Computed values

| Compound | Symmetry | Case | Functional | Remark | top zone-centre optical mode [cm^-1] |
|---|---|---|---|---|---|
| Ga2In2BAs5 | I-4m2, No. 119 | +1.5% uniaxial deformation along [110] | GFN1-xTB (tight binding) | without LO-TO splitting | 517 |
| SnIn2F4 | I4/mmm, No. 139 | - | vdW-DF-cx | without LO-TO splitting | 324 |
| AuGaSe2 | P42/m | - | DFT (r2SCAN) | without LO-TO splitting | 284 |
| ordered In0.25Al0.75Sb | I-42m, No. 121 | - | DFT (r2SCAN) | without LO-TO splitting | 328 |